First-principles data

We ran r²SCAN+rVV10 on Y6CuSb2 [#189] and found that its cell volume per atom is 27 Å³ per atom.
We ran DFT-r2SCAN on Mg4Zr3 [I4/mmm] and found that its bare Drude plasma energy is 3.77 eV, its minimum Drude plasma frequency over polarization directions is 2.00 eV, its plasmonic FOM (−Re ε/Im ε) at 633 nm is 0.15, its solar energy absorption of an opaque layer is 39 %, its visible light transmittance of a 10 nm film is 21 % and its average interband ε₂ between 800 and 2500 nm is 39.
We ran DFT-r2SCAN on BaSrMg2In2 [#164] and found that its ε″ (interband, 0.5 eV) is 36, its ε″ (interband, 0.75 eV) is 45, its ε″ (interband, 1 eV) is 27, its ε″ (interband, 1.25 eV) is 16, its ε″ (interband, 1.5 eV) is 17 and its ε″ (interband, 2 eV) is 14.
When Ag4MgF6 [#128] is calculated with DFT-r2SCAN, the ΔEf is -1.8 eV/atom.
When PrNi2As2 [#129] is calculated with DFT-r2SCAN, the cell volume per atom is 17 Å³ per atom.
When LiV3I8 [#166] is calculated with r²SCAN+U+rVV10, the avg. Bader vol. (Li) is 3.9 Å3, the avg. Bader vol. (V) is 12.7 Å3 and the avg. Bader vol. (I) is 42.9 Å3.
When ScTaS4 [#12] is calculated with r²SCAN+rVV10 shifted to the HSE06 gap, the refractive index at 589 nm in a direction 58° from the a axis is 3.42, the refractive index at 589 nm for light polarized along b is 4.55 and the refractive index (589 nm, 30° from c) is 4.49.
When Zr3Mn8Al [Cm] is calculated with DFT-r2SCAN, the total magnetic moment per atom is 0.0 μB/atom.
We ran r²SCAN+rVV10 on Tl2Y2TiS6 [#12] and found that its Tl 6s PDOS per atom integrated over occupied states is 1.9, its occupied Tl 6s band center relative to the valence band maximum is -4.48 eV, its Tl 6p PDOS per atom integrated over occupied states is 0.9, its Y 4d PDOS per atom integrated over occupied states is 1.8, its Ti 3d PDOS per atom integrated over occupied states is 2.5 and its occupied Ti 3d band center relative to the valence band maximum is -3.07 eV.
When PrBiO2Cl2 [#99] is calculated with DFT-r2SCAN (remark: 4f levels left out), the theoretical band-gap energy is 3.0 eV.
We ran r²SCAN+rVV10 on C6H10Br2HgN2S4 [P-1] and found that its conduction-band density-of-states effective mass is 5.2 m₀, its effective density of states in the conduction band at 300 K is 2.9e+20 per cm³, its energy separation between the two lowest conduction bands is 0.02 eV, its mh* is 9.1 m₀, its hole DOS effective mass is 11 m₀ and its NV (300 K) is 9e+20 per cm³.
When VWSi4 [C2/m] is calculated with DFT-r2SCAN, the elastic constant C44 is 215 GPa, the elastic constant C55 is 194 GPa, the elastic constant C66 is 223 GPa, the elastic constant C15 is -3.6 GPa, the elastic constant C25 is -23.4 GPa and the elastic constant C35 is 67.0 GPa.
When Fr2UI6 [Fm-3m] is calculated with r²SCAN+U, the abs(m_spin) on U (SOC) is 1.97 Bohr magnetons.
When Tm6FeSb2 [#189] is calculated with r²SCAN+rVV10, the main component Vzz of the EFG tensor at Fe is 0.15 ×10²¹ V/m², the electric field gradient asymmetry η at the iron nucleus is 0.00, the main component Vzz of the EFG tensor at Sb is -1.85 ×10²¹ V/m², the electric field gradient asymmetry η at the antimony nucleus is 0.00, the Sb quadrupolar coupling magnitude is 24.3 MHz and the highest-frequency Sb NQR line is 7.28 MHz.
We ran DFT-r2SCAN on Sc3ZnIn [Cmcm] and found that its magnetization is 0.21 T and its degree of spin polarisation at the Fermi energy is 9 %.
We ran r²SCAN+rVV10 on C9H6Cu3O9 [#11] and found that its theoretical band-gap energy is 1.6 eV.